Calculated properties

pseudomorphic Ir on Hf(0001) by RPBE (remark: the same calculation in r2SCAN+rVV10 missed its lab check on wetting; the slab's magnetism may be an artefact) → layer 1 addition energy per atom, relative to the equilibrium bulk metal (negative: wets) -0.55 eV, layer 2 addition energy per atom, relative to the equilibrium bulk metal 1.74 eV, layer 3 addition energy per atom, relative to the equilibrium bulk metal 0.61 eV, change in surface energy on adding the first monolayer, relative to the bulk metal -0.98 J m-2, Eb(1 ML) = (E_slab + N E_atom − EML/slab)/N 7.08 eV, overlayer-to-subsurface energy difference per atom, E_sub − E_surf, for the first ML capped by one substrate layer -0.32 eV
pseudomorphic Ti film on the bare TiN(100) surface by rev-vdW-DF2 (remark: the same calculation in r2SCAN+rVV10 missed its lab check on wetting) → layer 1 addition energy per atom, relative to the equilibrium bulk metal (negative: wets) 0.15 eV, layer 2 addition energy per atom, relative to the equilibrium bulk metal -0.22 eV, layer 3 addition energy per atom, relative to the equilibrium bulk metal 0.10 eV, change in surface energy on adding the first monolayer, relative to the bulk metal 0.27 J m-2, Eb(1 ML) = (E_slab + N E_atom − EML/slab)/N 5.23 eV
coherent epitaxial Fe film on Ag(100) by PBEsol (remark: the same calculation in r2SCAN+rVV10 missed its lab check on wetting) → layer 1 addition energy per atom, relative to the equilibrium bulk metal (negative: wets) 1.56 eV, layer 2 addition energy per atom, relative to the equilibrium bulk metal -0.11 eV, layer 3 addition energy per atom, relative to the equilibrium bulk metal 0.07 eV, change in surface energy on adding the first monolayer, relative to the bulk metal 3.04 J m-2, Eb(1 ML) = (E_slab + N E_atom − EML/slab)/N 4.10 eV, overlayer-to-subsurface energy difference per atom, E_sub − E_surf, for the first ML capped by one substrate layer -0.57 eV
coherent epitaxial Ag film on Al(100) by r2SCAN+rVV10 (remark: this method missed its lab check on wetting) → layer 1 addition energy per atom, relative to the equilibrium bulk metal (negative: wets) -0.03 eV, layer 2 addition energy per atom, relative to the equilibrium bulk metal 0.07 eV, layer 3 addition energy per atom, relative to the equilibrium bulk metal -0.02 eV, change in surface energy on adding the first monolayer, relative to the bulk metal -0.06 J m-2, Eb(1 ML) = (E_slab + N E_atom − EML/slab)/N 3.20 eV, overlayer-to-subsurface energy difference per atom, E_sub − E_surf, for the first ML capped by one substrate layer 0.14 eV
coherent epitaxial V film on Cu(111) by RPBE (remark: the same calculation in r2SCAN+rVV10 missed its lab check on wetting) → layer 1 addition energy per atom, relative to the equilibrium bulk metal (negative: wets) 0.83 eV, layer 2 addition energy per atom, relative to the equilibrium bulk metal -0.01 eV, layer 3 addition energy per atom, relative to the equilibrium bulk metal 0.13 eV, change in surface energy on adding the first monolayer, relative to the bulk metal 2.26 J m-2, Eb(1 ML) = (E_slab + N E_atom − EML/slab)/N 4.01 eV, overlayer-to-subsurface energy difference per atom, E_sub − E_surf, for the first ML capped by one substrate layer -0.41 eV
coherent epitaxial Cu film on W(110) by RPBE (remark: the same calculation in r2SCAN+rVV10 missed its lab check on wetting) → layer 1 addition energy per atom, relative to the equilibrium bulk metal (negative: wets) -0.34 eV, layer 2 addition energy per atom, relative to the equilibrium bulk metal 0.04 eV, layer 3 addition energy per atom, relative to the equilibrium bulk metal 0.15 eV, change in surface energy on adding the first monolayer, relative to the bulk metal -0.75 J m-2, Eb(1 ML) = (E_slab + N E_atom − EML/slab)/N 3.37 eV, overlayer-to-subsurface energy difference per atom, E_sub − E_surf, for the first ML capped by one substrate layer 1.39 eV
pseudomorphic Ti on Pt(110) by rev-vdW-DF2 (remark: the same calculation in r2SCAN+rVV10 missed its lab check on wetting) → layer 1 addition energy per atom, relative to the equilibrium bulk metal (negative: wets) -1.91 eV, layer 2 addition energy per atom, relative to the equilibrium bulk metal 0.40 eV, layer 3 addition energy per atom, relative to the equilibrium bulk metal -0.31 eV, change in surface energy on adding the first monolayer, relative to the bulk metal -2.77 J m-2, Eb(1 ML) = (E_slab + N E_atom − EML/slab)/N 7.30 eV, overlayer-to-subsurface energy difference per atom, E_sub − E_surf, for the first ML capped by one substrate layer -0.76 eV
coherent epitaxial Nb film on Rh(100) by r2SCAN+rVV10 (remark: this method missed its lab check on wetting) → layer 1 addition energy per atom, relative to the equilibrium bulk metal (negative: wets) -0.27 eV, layer 2 addition energy per atom, relative to the equilibrium bulk metal -0.13 eV, layer 3 addition energy per atom, relative to the equilibrium bulk metal 0.21 eV, change in surface energy on adding the first monolayer, relative to the bulk metal -0.60 J m-2, Eb(1 ML) = (E_slab + N E_atom − EML/slab)/N 7.03 eV, overlayer-to-subsurface energy difference per atom, E_sub − E_surf, for the first ML capped by one substrate layer -0.85 eV
pseudomorphic Re on bare c-TaN(100) by RPBE (remark: the same calculation in r2SCAN+rVV10 missed its lab check on wetting; depends on the slab's thickness, as the crystal is unstable; includes a change of the substrate itself; a soft, vacancy-free slab, unlike the real crystal; the slab's layers can slide, which moves energies by 0.2 eV) → layer 1 addition energy per atom, relative to the equilibrium bulk metal (negative: wets) 1.76 eV, change in surface energy on adding the first monolayer, relative to the bulk metal 2.93 J m-2, Eb(1 ML) = (E_slab + N E_atom − EML/slab)/N 5.29 eV
coherent epitaxial Ru film on Mg(0001) by r2SCAN+rVV10 (remark: this method missed its lab check on wetting) → layer 1 addition energy per atom, relative to the equilibrium bulk metal (negative: wets) 2.16 eV, layer 2 addition energy per atom, relative to the equilibrium bulk metal 0.47 eV, layer 3 addition energy per atom, relative to the equilibrium bulk metal 0.94 eV, change in surface energy on adding the first monolayer, relative to the bulk metal 3.97 J m-2, Eb(1 ML) = (E_slab + N E_atom − EML/slab)/N 4.51 eV, overlayer-to-subsurface energy difference per atom, E_sub − E_surf, for the first ML capped by one substrate layer -1.31 eV
coherent epitaxial Ru film on Ta(100) by RPBE (remark: the same calculation in r2SCAN+rVV10 missed its lab check on wetting) → layer 1 addition energy per atom, relative to the equilibrium bulk metal (negative: wets) -0.88 eV, layer 2 addition energy per atom, relative to the equilibrium bulk metal 0.87 eV, layer 3 addition energy per atom, relative to the equilibrium bulk metal 0.57 eV, change in surface energy on adding the first monolayer, relative to the bulk metal -1.27 J m-2, Eb(1 ML) = (E_slab + N E_atom − EML/slab)/N 6.86 eV, overlayer-to-subsurface energy difference per atom, E_sub − E_surf, for the first ML capped by one substrate layer 0.51 eV
coherent epitaxial Ag film on Ir(111) by RPBE (remark: the same calculation in r2SCAN+rVV10 missed its lab check on wetting) → layer 1 addition energy per atom, relative to the equilibrium bulk metal (negative: wets) -0.15 eV, layer 2 addition energy per atom, relative to the equilibrium bulk metal 0.08 eV, layer 3 addition energy per atom, relative to the equilibrium bulk metal 0.12 eV, change in surface energy on adding the first monolayer, relative to the bulk metal -0.37 J m-2, Eb(1 ML) = (E_slab + N E_atom − EML/slab)/N 2.17 eV, overlayer-to-subsurface energy difference per atom, E_sub − E_surf, for the first ML capped by one substrate layer 0.88 eV